Simulation summary

We ran r2SCAN+rVV10 on the reaction Ru(tmm)(CO)3 → Ru(tmm)(CO)2* + CO* (Ru(tmm)(CO)3 = tricarbonyl(trimethylenemethane)ruthenium) at a full inhibitor layer of bis(dimethylamino)dimethylsilane (bound by SiMe2(NMe2)2 → SiC6H17N2* + ½ H2; 1.9 per nm²) on clean (0001) surface of ruthenium (slab cell with a surface area of 1.57 nm²) (remark: not checked against measurements; the inhibitors move aside, over an unknown barrier) and found that its reaction energy (from the separated reactants to the adsorbed products) is -2.55 eV.
When Ru on W's site in free-standing monolayer 2H-WS2 is calculated with r2SCAN+rVV10 (remark: not checked against measurements), the formation energy when neutral (from hcp Ru and bcc W) is 2.91 eV.
We ran r2SCAN-D4//ωB97X-D3(BJ) on the gas-phase dissociative ionization e⁻ + RhMe → Rh + CH3⁺ + 2 e⁻ (remark: not checked against measurements; a ground state's spin is unsure; an atom's spin-orbit lowering may be too small) and found that its thermochemical threshold energy at 0 K is 12.47 eV.
We ran rev-vdW-DF2 on InMe3 adsorbed on TiN(111), with a full layer of O in the places of the next N, and H on one O in three (non-dissociative adsorption, θ = 1.08 nm⁻²) (remark: an idealized termination) and found that its shortest bond from adsorbate In to surface O is 2.40 Å.
When a neutral H atom interacting with a neutral Te atom in vacuum (classical trajectories on the repulsive branch of the lowest potential curve found, at the stated c.m. energy) is calculated with scalar-relativistic r2SCAN (remark: not checked against measurements), the momentum-transfer cross section (at 100 eV) is 1.21 Å², the momentum-transfer cross section (at 300 eV) is 0.560 Å², the momentum-transfer cross section (at 1000 eV) is 0.207 Å² and the momentum-transfer cross section (at 3000 eV) is 0.0668 Å².
We ran transition-state theory on rev-vdW-DF2//r2SCAN+rVV10 on the reaction O-H* + MoCl5 → O-MoCl4* + HCl at a full inhibitor layer of bis(dimethylamino)dimethylsilane (bound by SiMe2(NMe2)2 + H* → SiC4H12N* + C2H7N; 2.1 per nm²), less one molecule per cell, on amorphous SiO2 with 4.1 OH per nm² (1.45 nm² cell, gas at 10 Pa) (remark: not checked against measurements; one patch of a glass that a learned potential made; the reference layer relaxed to a lower form; the slab has a lower form; with estimated vibrations) and found that its log10 of the net rate per site in s⁻¹, ignoring competing reactions (250 °C) is -2.8, its log10 of the net rate per site in s⁻¹, ignoring competing reactions (400 °C) is -2.3 and its log10 of the net rate per site in s⁻¹, ignoring competing reactions (550 °C) is -2.0.
When a surface Mo atom (bonded to 10 Mo, and to Cl of the adsorbate; level with the adsorbate-free surface's top heavy atom; one of 6 alike) beside reacted SOCl2 (split into S (on Mo), O (on Mo) and 2 × Cl (on Mo)) on pristine molybdenum (110) substrate (surface coverage 0.89 nm⁻²) is calculated with r2SCAN ΔSCF on r2SCAN+rVV10 geometries (remark: other products may be lower), the core-level Mo 3d5/2 binding energy (from the Fermi level, calibrated to one measured line) is 227.74 eV, the core-level Mo 3d5/2 binding-energy shift (relative to the substrate's own line) is -0.16 eV, the initial-state part of the Mo 3d5/2 shift (relative to the substrate's own line) is -0.03 eV and the final-state (screening) part of the Mo 3d5/2 shift (relative to the substrate's own line) is -0.13 eV.
We ran r2SCAN with HSE06 band edges on Ru in an interstitial position (Ru(i)) in monoclinic HfO2 (space group P21/c, #14) (remark: a lower state may be missing; such peaks were too low in GaN) and found that its emission peak if radiative (electron capture at charge +2) is 0.98 eV.
When the halfway point of the 1/2[1-11](110) slip path in a random bcc W0.917Si0.083 alloy (unsegregated) is calculated with PBEsol on r2SCAN geometries (remark: not checked against measurements), the generalized stacking fault energy is 1522 mJ/m².
We ran ωB97M-V//ωB97X-D3(BJ) on the gas-phase dissociation SbH2Ph⁻ → SbH2 + Ph⁻ (remark: not checked against measurements; the ion is at best metastable) and found that its dissociation energy at 0 K is 1.30 eV.
We ran scalar-relativistic r2SCAN on a neutral Ni atom interacting with a neutral Nb atom in vacuum (lowest-energy spin-unrestricted solution found) and found that its net number of unpaired spins (1.2 Å apart) is 3, its net number of unpaired spins (1.3 Å apart) is 3, its net number of unpaired spins (1.4 Å apart) is 3, its net number of unpaired spins (1.5 Å apart) is 3, its net number of unpaired spins (1.6 Å apart) is 3 and its net number of unpaired spins (1.8 Å apart) is 3.
When a Cu-on-Si substitution (CuSi) in 4H-SiC (4H polytype, charge -2, spin 1/2, on the hexagonal site of Si, about Cs symmetry, nucleus: Si with 4 C at 1.81 to 1.91 Å, 3.06 Å from the atom with the most spin, mean of 2 alike) is calculated with HSE06 (remark: the isotropic part lacks core polarization), the principal ²⁹Si hyperfine value (smallest in size) is -9.28 MHz, the principal ²⁹Si hyperfine value (middle in size) is -9.56 MHz and the principal ²⁹Si hyperfine value (largest in size) is -11.8 MHz.
When the reaction PH3(g) → PH2* + H* (dissociative adsorption; PH2 goes to the Ge atom and H to the Sn atom) at the two atoms of one dimer (bare Ge and bare Sn) on 2×1-reconstructed clean Ge(001) (lateral cell area of 2.56 nm²) is calculated with transition-state theory on RPBE//r2SCAN+rVV10 (remark: r2SCAN+rVV10 missed its lab check on barriers), the log10 of the rate of crossing the barrier in s⁻¹ (from the gas at 1 Torr, per free site, 300 °C) is -3.9, the log10 of the rate of crossing the barrier in s⁻¹ (from the gas at 1 Torr, per free site, 400 °C) is -3.0, the log10 of the rate of crossing the barrier in s⁻¹ (from the gas at 1 Torr, per free site, 500 °C) is -2.3, the log10 of the rate constant of crossing the barrier in s⁻¹ (from the adsorbed state, 300 °C) is 3.4, the log10 of the rate constant of crossing the barrier in s⁻¹ (from the adsorbed state, 400 °C) is 4.8 and the log10 of the rate constant of crossing the barrier in s⁻¹ (from the adsorbed state, 500 °C) is 5.7.
We ran B2GP-PLYP-D3(BJ)//ωB97X-D3(BJ) on gaseous SbHMe (name: hydrido(methyl)antimony) (remark: not checked against measurements) and found that its vertical ionization energy is 8.01 eV, its adiabatic ionization energy is 7.98 eV, its vertical electron affinity is 0.94 eV, its adiabatic electron affinity is 1.00 eV and its anion vertical detachment energy is 0.99 eV.
We ran CCSD(T)//PBE0-D3(BJ) on the gas-phase reaction GeMe3(NiPr2) → GeMe3(NHiPr) + propene (remark: not checked against measurements) and found that its reaction enthalpy at 298 K is 57.5 kJ/mol.
When the aqueous conversion of [Ni(C5H10NO2S)(H2O)3]⁺ (octahedral, triplet, ligand bound by 1 amine N, 1 carboxyl O and 1 thioether S) to [Ni(C5H10NO2S)(H2O)4]⁺ (octahedral, triplet, ligand bound by 1 amine N and 1 thioether S) (balanced by liquid water; ligand, in any protonation state: L-methioninate) is calculated with PBE0-D3(BJ)/SMD//B3LYP-D4 with no outer waters (remark: not checked against measurements), the standard Gibbs energy change at 25 °C is 29.1 kJ/mol.